A (100) slab of NbGa$_{3}$ (I4/mmm, no. 139) (9.4 Å film) was studied in GGA-PBEsol, where its vacuum work function equals 4.51 eV.
A (10$\bar{1}$0) slab of RuNi (R$\bar{3}$m, no. 166) (3.7 Å film) was studied in GGA-PBE, where its vacuum work function equals 4.68 eV.
A (100) slab of γ''-NbNi$_{3}$ (I4/mmm, no. 139) (3.6 Å film) was studied in vdW-DF-C09, where its vacuum work function equals 4.32 eV.
Within r²SCAN, the (100) surface of Ca3Au (Pnma) (11.7 Å film) is found to have a vacuum work function of 2.82 eV.
A (100) thin film of VO$_{2}$ (about 11 Å thick, with Se for the outermost O) was studied in vdW-DF-cx, where its vacuum work function equals 5.18 eV.
Within r²SCAN, a (11$\bar{2}$0) slab of WMo$_{6}$ (R$\bar{3}$, no. 148) (17.6 Å film) is found to have a vacuum work function of 4.22 eV.
Within GGA-PBEsol, the (11-20) surface of TiNbCN (R3m) (9.2 Å film) is found to have a vacuum work function of 3.62 eV.
Measurements on Zr (P63/mmc) find a work function of 4.12 eV (thermionic emission). The (0001) surface of alpha-Zr (P63/mmc) (5.2 Å film) was studied in GGA-PBE, where its vacuum work function equals 4.05 eV.
Within GGA-PBEsol, Sb substituting for Te in a sheet of Y2Te2Se (1 in 14) (remark: doubtful) is found to have a vacuum work function of 5.53 eV.
A (001) slab of ε-FeSi (11.1 Å film) was studied in GGA-PBE (remark: doubtful), where its vacuum work function equals 4.56 eV.
Within r²SCAN, a (001) slab of Ta$_{3}$Ge$_{4}$Si$_{2}$ (C2, no. 5) (6.7 Å film) is found to have a vacuum work function of 4.31 eV.
A two-dimensional structure of InVSe$_{4}$ (Pmn2$_{1}$, no. 31) (1 layer) was studied in PBE+D3(BJ) (remark: doubtful), where its vacuum work function equals 5.46 eV.
A two-dimensional structure of ordered HfS$_{0.5}$SeTe$_{0.5}$ (Pm, no. 6) (2 layers) was studied in rev-vdW-DF2 (remark: doubtful), where its vacuum work function equals 5.09 eV.
Within r²SCAN, a (010) slab of Pb$_{6}$SeS$_{5}$ (C2/m, no. 12) (6.4 Å film) is found to have a vacuum work function of 4.37 eV.
Within LDA, a (100) slab of CaPd$_{2}$As$_{2}$ (I4/mmm, no. 139) (4.3 Å film) is found to have a vacuum work function of 4.42 eV.
Within GGA-PBEsol, a (10$\bar{1}$0) slab of CrMnTe$_{2}$ (P$\bar{3}$m1, no. 164) (7.1 Å film) is found to have a vacuum work function of 4.50 eV.
Within GGA-PBE, a (100) slab of Zr$_{2}$Ti$_{2}$NbN$_{5}$ (C2/m, no. 12) (9.1 Å film) is found to have a vacuum work function of 4.06 eV.
A (010) thin film of Fe$_{3}$Co (about 8 Å thick ({110} on the underlying cubic axes), with Pd for the outermost Co) was studied in rVV10, where its vacuum work function equals 5.12 eV.
Within LDA, a (010) slab of TiSi (Cmmm, no. 65) (4.1 Å film) is found to have a vacuum work function of 3.93 eV.
Experiment gives VC (Fm-3m) a work function of 3.8 eV. A (11$\bar{2}$0) slab of WC-type VC (9.8 Å film) was studied in GGA-PBE, where its vacuum work function equals 3.83 eV.
When WO2 (P21/c) is measured, the work function is 4.95 eV. A (001) slab of rutile WO$_{2}$ (P4$_{2}$/mnm, no. 136) (8.0 Å film) was studied in GGA-PBE, where its vacuum work function equals 3.50 eV.
In experiments on NiSi (Pnma), the work function is 4.84 eV (approximate value). Within r²SCAN, a (001) slab of MnP-type NiSi (5.5 Å film) is found to have a vacuum work function of 4.31 eV.
Within GGA-PBEsol, a (10$\bar{1}$0) slab of NiAg (R$\bar{3}$m, no. 166) (5.4 Å film) is found to have a vacuum work function of 4.71 eV.
The (100) surface of PtNiGeSi (Pmn21) (3.6 Å film) was studied in GGA-PBE, where its vacuum work function equals 4.81 eV.